monoclinic HfO2 (space group P21/c), Fe on Hf's site, charge +2, spin 3, about C1 symmetry, nucleus: O with 1 Fe at 2.21 Å and 2 Hf at 2.22 to 2.26 Å, 2.21 Å from the atom with the most spin / PBEsol on HSE06 geometries (remark: a lower, rearranged state exists; not a gapped ground state in this method) / ¹⁷O Fermi contact term -13.2 MHz / anisotropic ¹⁷O hyperfine coupling constant b (A∥ = a + 2b) -12.3 MHz / nuclear quadrupole coupling constant of ¹⁷O -7.64 MHz / net spin within the atom's Voronoi cell 0.753 electrons
indium gallium zinc oxide (space group P2/m), Sn–F defect pair (Sn_Ga–F_i), Ga and Zn ordered in rows, charge +1, spin 1/2, about Cs symmetry, nucleus: O with 2 Ga at 1.81 to 2.01 Å, with the most spin / DD-PBE0 on HSE06 geometries / ¹⁷O Fermi contact term -34.5 MHz / anisotropic ¹⁷O hyperfine coupling constant b (A∥ = a + 2b) -88.0 MHz / nuclear quadrupole coupling constant of ¹⁷O -7.96 MHz / net spin within the atom's Voronoi cell 0.535 electrons
sapphire (aluminum(III) oxide), Ge–vacancy defect pair (Ge_Al–V_Al), charge 0, spin 1, about C1 symmetry, nucleus: O with 3 Al at 1.77 to 1.85 Å, 3.11 Å from the atom with the most spin / r²SCAN on HSE06 geometries (remark: the ground state is unsure; in a test radical the isotropic part was over 25% off the all-electron value) / ¹⁷O Fermi contact term -12.0 MHz / anisotropic ¹⁷O hyperfine coupling constant b (A∥ = a + 2b) -10.2 MHz
alpha-quartz silicon(IV) oxide (space group P3_221), C–Ga defect pair (C_O–Ga_Si), charge -1, spin 1, about C1 symmetry, nucleus: O with 1 Si at 1.57 Å and 1 Ga at 1.82 Å, 2.97 Å from the atom with the most spin / r²SCAN on HSE06 geometries (remark: in a test radical the isotropic part was over 25% off the all-electron value) / ¹⁷O Fermi contact term -11.9 MHz / anisotropic ¹⁷O hyperfine coupling constant b (A∥ = a + 2b) -1.70 MHz
monoclinic ZrO2 (space group P21/c), vacancy of O, charge +1, spin 1/2, on the O site with 3 Zr at a mean 2.09 Å, about C1 symmetry, nucleus: O with 4 Zr at 2.13 to 2.31 Å, 6.09 Å from the atom with the most spin / HSE06 / ¹⁷O Fermi contact term -12.6 MHz / anisotropic ¹⁷O hyperfine coupling constant b (A∥ = a + 2b) -1.34 MHz / nuclear quadrupole coupling constant of ¹⁷O -0.98 MHz / EFG asymmetry (Vxx − Vyy)/Vzz 0.46 / net spin within the atom's Voronoi cell 0.010 electrons / s-orbital spin population in the atom's PAW sphere 0.001 electrons
anatase titanium(IV) oxide (space group I4_1/amd), N substituting for O (N_O), charge 0, spin 1/2, about C2v symmetry, nucleus: O with 3 Ti at 1.93 to 1.99 Å, 2.75 Å from the atom with the most spin, mean of 4 alike / DD-PBE0 on HSE06 geometries (remark: this charge is never the stable one) / ¹⁷O Fermi contact term -9.50 MHz / anisotropic ¹⁷O hyperfine coupling constant b (A∥ = a + 2b) -6.18 MHz / nuclear quadrupole coupling constant of ¹⁷O -0.93 MHz / net spin within the atom's Voronoi cell 0.037 electrons
hafnium zirconate (space group Pc), Fe substituting for Hf (Fe_Hf), polar orthorhombic phase, Hf and Zr in alternate (001) planes, charge 0, spin 3, about C1 symmetry, nucleus: O with 1 Hf at 2.04 Å, 1 Fe at 2.07 Å and 1 Zr at 2.15 Å, 2.07 Å from the atom with the most spin / r²SCAN on HSE06 geometries (remark: a lower, rearranged state exists; in a test radical the isotropic part was over 25% off the all-electron value) / ¹⁷O Fermi contact term -12.9 MHz / anisotropic ¹⁷O hyperfine coupling constant b (A∥ = a + 2b) -2.79 MHz
bixbyite diindium trioxide, Cu substituting for In (Cu_In), charge +1, spin 3/2, on the In site with 6 O at a mean 2.18 Å, about C1 symmetry, nucleus: O with 1 Cu at 2.07 Å and 3 In at 2.18 to 2.26 Å, 2.07 Å from the atom with the most spin / PBEsol on HSE06 geometries (remark: the ground state is unsure; not a gapped ground state in this method) / ¹⁷O Fermi contact term -13.3 MHz / anisotropic ¹⁷O hyperfine coupling constant b (A∥ = a + 2b) -7.47 MHz / nuclear quadrupole coupling constant of ¹⁷O 3.32 MHz / net spin within the atom's Voronoi cell 0.230 electrons
wurtzite zinc monoxide, N–vacancy defect pair (N_O–V_O), charge +2, spin 1/2, about Cs symmetry, nucleus: O with 4 Zn at 1.89 to 2.01 Å, 3.24 Å from the atom with the most spin, mean of 2 alike / DD-PBE0 on HSE06 geometries / ¹⁷O Fermi contact term -0.76 MHz / anisotropic ¹⁷O hyperfine coupling constant b (A∥ = a + 2b) -2.51 MHz / nuclear quadrupole coupling constant of ¹⁷O -0.99 MHz / net spin within the atom's Voronoi cell 0.011 electrons